Computed values

Crystal, Symmetry, Case, Method, Remark, Result
Mg3In2SnO8, Cm, -, HSE06 hybrid DFT, -, calculated widest gap near the Fermi level 3.019 eV; calculated gap between filled and empty levels 3.019 eV
In7AlP4As4, Cm, "Se on the P site (Se(P)) (site 2 of 4), 1 in 12", DFT-LDA, -, calculated gap between filled and empty levels 0.000 eV
TiNb2Mo, Fm-3m, "(110) facet, 9.1 Å film", DFT-LDA, doubtful: it includes the strain energy of another functional's geometry, surface energy 2.42 J/m2
NiCuIn4, P4/mmm, "(101) facet, 14.3 Å film", r2SCAN meta-GGA, -, work function 4.15 eV
SrPb2F6, Immm, "neutral Sr self-interstitial (Sr(i)), 36-atom cell", OFR2, -, calculated widest gap near the Fermi level 2.459 eV; calculated gap between filled and empty levels 1.405 eV
Sr4Hf3TiO12, P-1, "N on the O site (N(O)) (site 5 of 6), 1 in 24", Hartree-Fock, -, net spin moment of the cell 1 μB; largest spin moment on one atom 0.786 μB
FeCo5Pd2, P3m1, -, GGA-PBEsol, -, formation energy 0.08 eV/atom
RbSbO2, C2/c, -, HSE06 hybrid DFT, -, volume 21.8 Å³/atom
Ir3Co4, R-3m, "(11-20) facet, 3.9 Å film", r2SCAN meta-GGA, -, surface energy 2.65 J/m2
Ge5Si, P21, "(100) facet, 11.8 Å film, hydrogen-capped", GAM, -, calculated band gap 1.15 eV
Zr3Te2, I4/mmm, "Br on the Te site (Br(Te)), 1 in 10", r2SCAN meta-GGA, -, density of states within about 0.4 eV of the Fermi level 0.558 states/eV per atom
Ag4Cd2SnPbTe8, Amm2, -, SevenNet-l3i5 (machine-learned potential), -, formation energy -0.21 eV/atom
K2LiInAs2, Cmce, "(110) facet, 14.8 Å film", HSE12s, -, calculated smallest direct gap 1.307 eV
Sc4Rh8Zn2InGe, C2/m, -, GGA-PBEsol, -, bulk modulus 177 GPa
Zr4GeP2, P21/m, "neutral Zr vacancy (next to 2 Ge and 2 P), 28-atom cell, from the pure elements", GGA-PBEsol, -, formation energy 3.26 eV
naquite (FeSi), -, "Ge on the Fe site (Ge(Fe)), 1 in 16", GGA-PBEsol, -, calculated gap between filled and empty levels 0.000 eV
Ir4BiAs3S4, R3, -, PET-OMAD-S (machine-learned potential), -, volume 16.9 Å³/atom
V2TaNbO8, Immm, -, GGA-PBEsol, -, density of states within about 0.4 eV of the Fermi level 0.524 states/eV per atom; spin polarisation near the Fermi level 81.42 %; shear modulus (Hill average) 97.61 GPa; Young's modulus (Hill average) 256.1 GPa; largest spin moment on one atom 1.368 μB; Poisson's ratio (Hill average) 0.312
Sr2HgP2, Cmc21, "Sb on the P site (Sb(P)) (8-fold site), 1 in 12", HSE06 hybrid DFT, -, substitution energy 0.24 eV
PtAg4, I4/m, -, PET-OMat-S (machine-learned potential), -, elastic constant C44 44.05 GPa; Poisson's ratio (Hill average) 0.368; longitudinal speed of sound in a polycrystal 3.557 km/s; transverse speed of sound in a polycrystal 1.624 km/s; elastic Debye temperature 211.1 K
Rb2TeSe2, Cmc21, -, GGA-PBEsol, -, formation energy -0.82 eV/atom
ScIn4N5, Cm, "(010) facet, 5.3 Å film", PET-OMAD-S (machine-learned potential), -, surface energy 1.49 J/m2
Zn2GaNO2, Cmc21, "(100) surface, 4.8 Å film", HSE06 hybrid DFT, -, calculated band gap 3.01 eV
Ga5Al3N6P2, Cm, "Ge on the P site (Ge(P)) (next to 3 Al and 1 Ga), 1 in 4", r2SCAN meta-GGA, -, lattice constant a 12.64 Å; lattice constant b 3.276 Å; lattice constant c 11.65 Å; mean distance from the doped site to its 4 nearest neighbours 2.292 Å; change in volume per atom 0.806 %
Fe2PdAl2B2, Cmmm, "(100) surface, 7.2 Å film", PET-OMat-S (machine-learned potential), -, surface energy 2.38 J/m2
Cs3H2F, Immm, "(001) facet, 13.0 Å film", r2SCAN meta-GGA, -, surface energy 0.23 J/m2
MgAuBiTe3, P21/m, "(100) facet, 8.4 Å film", GGA-PBEsol, doubtful: the gap is so narrow that the bands may be crossed or inverted, calculated smallest direct gap 0.111 eV
Hf2S3, C2/m, -, WC, -, density of states within about 0.2 eV of the Fermi level 0.408 states/eV per atom
Ni3C, R-3c, -, HISS, "doubtful: the k-mesh, or the interpolation on it, may be too coarse", density of states within about 0.4 eV of the Fermi level 0.338 states/eV per atom
Ga2BP3, P3m1, "(11-20) facet, 5.4 Å film", GGA-PBEsol, -, surface energy 0.83 J/m2
ScNi2Ga, Fm-3m, "(110) surface, 8.4 Å film", HSE06 hybrid DFT, -, work function 3.74 eV
SrHN, Cmcm, "(110) facet, 12.0 Å film", HISS, -, calculated band gap 2.54 eV